First-principles data

S8O (Pca21), interstitial S by the study of a defect in DD-RSH-CAM (with r2SCAN+rVV10's lattice and size correction) → DD-RSH-CAM donor transition level below the conduction band minimum 3.85 eV, DD-RSH-CAM acceptor ionisation energy of the defect, measured from the valence band edge 3.89 eV, DD-RSH-CAM energy separation between the deepest defect level and the nearer of the VBM and CBM 0.59 eV
HoSeBr (Pmmn, #59), Cl interstitial by the study of a defect in DD-RSH-CAM (with r2SCAN+rVV10's lattice and size correction) (remark: 4f levels left out) → DD-RSH-CAM donor transition level below the conduction band minimum 2.32 eV, DD-RSH-CAM acceptor ionisation energy of the defect, measured from the valence band edge 1.54 eV, DD-RSH-CAM energy separation between the deepest defect level and the nearer of the VBM and CBM 1.54 eV
gallium aluminum oxide (GaAl7O12) (R-3, #148), Zn atom occupying a Ga lattice site by the study of a defect in DD-RSH-CAM (with r2SCAN's lattice and size correction) → DD-RSH-CAM donor transition level below the conduction band minimum 7.47 eV, DD-RSH-CAM acceptor ionisation energy of the defect, measured from the valence band edge 2.36 eV, DD-RSH-CAM energy separation between the deepest defect level and the nearer of the VBM and CBM 2.36 eV